Calculated properties

Formula, Case, Method, Remark, Result
gas-phase ligand exchange SiH3N(CH3)2 + AlI3 → SiH3I + Al(N(CH3)2)I2, -, r2SCAN-D4//ωB97X-D3(BJ), not checked against measurements, ΔH_rxn at 298 K 11.4 kJ mol⁻¹
gaseous InMeI2, name: diiodo(methyl)indium, binary-encounter-Bethe (BEB) theory on Hartree-Fock orbitals with an ωB97M-V threshold, not checked against measurements, 10 eV total electron ionisation (EI) cross-section 0.184 Å²; 12 eV total electron ionisation (EI) cross-section 1.85 Å²; 15 eV total electron ionisation (EI) cross-section 4.83 Å²; 20 eV total electron ionisation (EI) cross-section 9.05 Å²; 30 eV total electron ionisation (EI) cross-section 13.7 Å²; 50 eV total electron ionisation (EI) cross-section 16.8 Å²